Calculated properties

At the r2SCAN level, Ni₅CoFe₂ (Pmmm) shows a mean density of states in a window of roughly ±0.4 eV centred on E_F of 0.500 states/eV per atom, an electron spin polarization in an energy window around E_F of -46.38 % and a maximum spin magnetic moment on a single atom of 3.147 μB. At the PBE level, the (11-20) face of AlGa₂InAs₄ (R3m) (8.3 Å film) shows an E_vac − E_CBM of 3.9 eV. At the PBE level, the point defect In(Cd) in defect chalcopyrite cadmium gallium telluride (I-4) (1 in 5) shows a cell parameter a of 6.273 Å, a unit-cell parameter c of 12.02 Å, a mean distance between the dopant and its 4 nearest neighbours of 2.904 Å and a relative variation of the volume per atom of 0.860 %. At the r2SCAN+SOC level, Ta₄ZrC₅ (R-3m) shows a mean density of states in a window of roughly ±0.4 eV centred on E_F of 0.283 states/eV per atom. At the LAK level, InSbSeTe₂ (Imm2) shows a mean density of states in a window of roughly ±0.4 eV centred on E_F of 0.395 states/eV per atom. At the rSCAN level, Ga substituting for Si in wurtzite SiGe (P63mc) (12.5% Ga) shows a calculated widest gap in the density of states around E_F of 0.380 eV and a calculated E_LUMO − E_HOMO of 0.000 eV. When Si0.5Ge0.5 (alloy, amorphous) is measured, the optical gap is 1.45 eV (film, hydrogenated a-Si,Ge:H, about 50 at.% Ge, glow discharge, Tauc plot). At the rev-vdW-DF2 level, Zn₃Cd₂PbSe₆ (Cm) shows an effective mass of electrons of 0.28 m0. According to PBEsol, a sheet of ScBiSb2Te6 (remark: doubtful) has an ionization potential (IP) of 5.4 eV. According to PBE+D3(BJ), Mo₂WNbS₈ (Cm) has an average layer-to-layer distance of 5.869 Å. At the PBEsol level, an ultrathin sheet of BiSbTe₃ shows an ionization potential (IP) of 5.1 eV. According to r2SCAN+D3(BJ), the point defect V(O)× (site 1 of 4) in Te₆O₁₁Br₂ (Cmcm) (38-atom cell) has a calculated widest gap in the density of states around E_F of 2.088 eV and a calculated E_LUMO − E_HOMO of 2.088 eV. According to PBE, In₂Al₂PAs₃ (Pmm2) has a G_VRH of 33.29 GPa, an E_VRH of 84.42 GPa, an In₄PAs₃–Al₄PAs₃ mixing energy (Pmm2 endmembers as reference) of 16.07 meV/atom, a Voigt-Reuss-Hill Poisson ratio ν_VRH of 0.268, an empirical Vickers hardness estimate of 5.027 GPa and a longitudinal sound speed in the polycrystalline material of 4.898 km/s.